{"compound": "Co2Ni3Cu2", "space_group": "I4mm, #107", "method": "PET-OMat-S (machine-learned potential)", "min. optical phonon freq. at Γ (imag. as negative) [cm-1]": 86.21}
{"compound": "(11-20)-oriented Hf2GaN surface", "space_group": "R-3m, #166", "system": "slab thickness = 9.5 Å", "method": "mBEEF", "remark": "doubtful: it includes the strain energy of another functional's geometry", "surface energy γ [J m⁻²]": 1.9}
{"compound": "TiPt2Al", "space_group": "P4/mmm, #123", "method": "r²SCAN+SOC", "electronic density of states near the Fermi level (within about 0.4 eV) [states/eV per atom]": 0.688}
{"compound": "CuGaW2O8", "space_group": "C2/c, #15", "method": "CAM-B3LYP", "theoretical width of the largest electronic gap close to EF [eV]": 4.487, "theoretical HOMO-LUMO gap [eV]": 4.487}